Calculated properties

an unsupported (111) nanosheet comprising 5 cationic layers of orthorhombic Pca21-Hf₀.₅Zr₀.₅O₂ (polar axis c, Hf and Zr in alternate planes, with 1 × (3 O replaced by 2 N) on each face per 45 Å² cell) was studied in one-shot HSE06 on r²SCAN+rVV10 orbitals and geometries (remark: not checked against measurements; includes the effect of the field from its faces' net charge), where its area-normalized excess energy ΔE/2A (average of both faces, relative to the crystal and free NH₃ and H₂O at 0 K) equals 2.877 J m-2, its E_form referenced to monoclinic P21/c bulk and free molecular NH₃ and H₂O at 0 K equals 881.1 meV per cation and its ΔE per 3 O → 2 N substitution (vs. bare film, NH₃ in, H₂O out, negative if favorable) equals 4.480 eV.
Within r²SCAN+rVV10, a slab model of the tetragonal HfO₂ (001) surface (P42/nmc, free-standing, 6 cation layers) (indexed on a 3.6 × 3.6 × 5.2 Å cell, with 1 H2O taken up on each face per 25 Å² cell) (remark: not checked against measurements; the film left that phase as it relaxed, and what it became depends on the search) is found to have a surface excess energy per unit area relative to the parent crystal and gaseous H₂O at 0 K, averaged over both sides of 0.280 J m-2 and an energy measured from the monoclinic (P21/c) bulk and a reservoir of free H₂O at 0 K of 201.8 meV per cation.
Within PBEsol on r²SCAN+rVV10 geometries, an unsupported (111) nanosheet comprising 6 cationic layers of orthorhombic Pca21-ZrO₂ (polar axis c, bare) (remark: not checked against measurements; includes the effect of the field from its faces' net charge) is found to have a surface excess energy per unit area relative to the parent crystal, averaged over both sides of 1.319 J m-2 and an energy difference E − E_m (m: bulk monoclinic P21/c phase) of 366.3 meV per cation.